Computed values

r2SCAN+rVV10 gives KN2SO2F5 [P21/m] a quadrupole coupling size (S) of 13.3 MHz and a highest NQR line (S) of 6.65 MHz.
r²SCAN predicts that CaTi2Sb2O [P4/mmm] has a quadrupole coupling size (Ti) of 45.8 MHz, a highest NQR line (Ti) of 9.78 MHz, a field gradient Vzz (Sb) of -1.29 ×10²¹ V/m², a field gradient's asymmetry (Sb) of 0.00, a quadrupole coupling size (Sb) of 17.0 MHz and a highest NQR line (Sb) of 5.09 MHz.
r2SCAN+rVV10 gives Ag2RhBr6 [P-31m] a quadrupole coupling size (Br) of 216 MHz and a highest NQR line (Br) of 108 MHz.
r2SCAN+rVV10 gives KCaYBr6 [P-31c] a quadrupole coupling size (Ca) of 0.199 MHz, a highest NQR line (Ca) of 0.043 MHz, a field gradient Vzz (Y) of -0.165 ×10²¹ V/m², a field gradient's asymmetry (Y) of 0.00, a field gradient Vzz (Br) of -8.01 ×10²¹ V/m² and a field gradient's asymmetry (Br) of 0.73.
r²SCAN gives TiMoAuAl [Pmmm] a quadrupole coupling size (Mo) of 3.68 MHz, a highest NQR line (Mo) of 1.01 MHz, a field gradient Vzz (Al) of -2.51 ×10²¹ V/m², a field gradient's asymmetry (Al) of 0.08, a quadrupole coupling size (Al) of 8.89 MHz and a highest NQR line (Al) of 2.66 MHz.
r2SCAN+rVV10 predicts that Tl3BiI4Br2 [C2] has a quadrupole coupling size (Br) of 123 MHz and a highest NQR line (Br) of 63.9 MHz.
r²SCAN gives Ca2MgSbO6 [P21/c] a quadrupole coupling size (Mg) of 2.10 MHz, a highest NQR line (Mg) of 0.556 MHz, a field gradient Vzz (Sb) of -1.49 ×10²¹ V/m², a field gradient's asymmetry (Sb) of 0.33, a quadrupole coupling size (Sb) of 19.6 MHz and a highest NQR line (Sb) of 5.75 MHz.
r²SCAN gives SrCoIrGe2 [I-4m2] a quadrupole coupling size (Co) of 38.8 MHz, a highest NQR line (Co) of 8.31 MHz, a field gradient Vzz (Ge) of 7.05 ×10²¹ V/m², a field gradient's asymmetry (Ge) of 0.46, a quadrupole coupling size (Ge) of 33.4 MHz and a highest NQR line (Ge) of 5.48 MHz.
r²SCAN predicts that Sr2MgGeN [P4/mmm] has a quadrupole coupling size (Mg) of 33.0 MHz, a highest NQR line (Mg) of 9.91 MHz, a field gradient Vzz (Ge) of 15.7 ×10²¹ V/m², a field gradient's asymmetry (Ge) of 0.00, a quadrupole coupling size (Ge) of 74.4 MHz and a highest NQR line (Ge) of 12.4 MHz.
r²SCAN gives Cs2CuF5 [P4/mmm] a quadrupole coupling size (Cu) of 49.3 MHz and a highest NQR line (Cu) of 24.6 MHz.
r²SCAN gives NaCu2(SeO4)2(OH)2 [C2/m] a quadrupole coupling size (Cu) of 94.6 MHz, a highest NQR line (Cu) of 47.3 MHz, a field gradient Vzz (H) of 3.46 ×10²¹ V/m², a field gradient's asymmetry (H) of 0.10, a quadrupole coupling size (H) of 0.239 MHz and a highest NQR line (H) of 0.185 MHz.
r²SCAN gives Sr2PdMoO6 [C2/m] a quadrupole coupling size (Mo) of 7.17 MHz and a highest NQR line (Mo) of 2.14 MHz.
r2SCAN+U predicts that RbMn(CO3)2 [P-1] has a quadrupole coupling size (Mn) of 26.9 MHz, a highest NQR line (Mn) of 8.02 MHz, a field gradient Vzz (C) of 2.88 ×10²¹ V/m² and a field gradient's asymmetry (C) of 0.34.
r2SCAN+rVV10 predicts that lithium ethanethiolate [P21/c] has a quadrupole coupling size (S) of 38.1 MHz and a highest NQR line (S) of 21.2 MHz.
r2SCAN+rVV10 predicts that TlSe-type In0.5Ga0.5Te has a quadrupole coupling size (Ga) of 0.836 MHz, a highest NQR line (Ga) of 0.418 MHz, a field gradient Vzz (Te) of -24.9 ×10²¹ V/m² and a field gradient's asymmetry (Te) of 0.66.
r²SCAN gives Hf6O [R-3] a quadrupole coupling size (O) of 0.070 MHz and a highest NQR line (O) of 0.021 MHz.
r²SCAN gives NaSb(SO4)2 [C2/m] a quadrupole coupling size (Sb) of 32.0 MHz, a highest NQR line (Sb) of 9.46 MHz, a field gradient Vzz (S) of -3.08 ×10²¹ V/m², a field gradient's asymmetry (S) of 0.14, a quadrupole coupling size (S) of 5.16 MHz and a highest NQR line (S) of 2.59 MHz.
r2SCAN+U+rVV10 predicts that KMnCrCl5 [C2/c] has a quadrupole coupling size (Mn) of 20.2 MHz, a highest NQR line (Mn) of 5.48 MHz, a field gradient Vzz (Cr) of -6.18 ×10²¹ V/m², a field gradient's asymmetry (Cr) of 0.17, a quadrupole coupling size (Cr) of 22.4 MHz and a highest NQR line (Cr) of 11.3 MHz.
r2SCAN+U gives ScTaV2O6 [R3] a quadrupole coupling size (Ta) of 253 MHz and a highest NQR line (Ta) of 54.2 MHz.
r²SCAN gives BeInAlS4 [I-4] a quadrupole coupling size (In) of 70.2 MHz, a highest NQR line (In) of 11.7 MHz, a field gradient Vzz (Al) of -0.24 ×10²¹ V/m², a field gradient's asymmetry (Al) of 0.00, a quadrupole coupling size (Al) of 0.864 MHz and a highest NQR line (Al) of 0.259 MHz.
r2SCAN+U gives CoMnIO6 [P-31c] a quadrupole coupling size (Mn) of 12.2 MHz, a highest NQR line (Mn) of 3.67 MHz, a field gradient Vzz (I) of 4.39 ×10²¹ V/m², a field gradient's asymmetry (I) of 0.00, a quadrupole coupling size (I) of 73.1 MHz and a highest NQR line (I) of 21.9 MHz.
r2SCAN+rVV10 gives C8H2Br4S2 [C2/c] a quadrupole coupling size (S) of 30.1 MHz and a highest NQR line (S) of 16.1 MHz.
r²SCAN predicts that Sc3Hf3FeBi2 [P-62m] has a quadrupole coupling size (Hf) of 589 MHz, a highest NQR line (Hf) of 126 MHz, a field gradient Vzz (Fe) of -5.21 ×10²¹ V/m², a field gradient's asymmetry (Fe) of 0.00, a field gradient Vzz (Bi) of 1.05 ×10²¹ V/m² and a field gradient's asymmetry (Bi) of 0.00.
r2SCAN+rVV10 gives NiCoTe4 [P2/m] a quadrupole coupling size (Co) of 22.7 MHz and a highest NQR line (Co) of 4.86 MHz.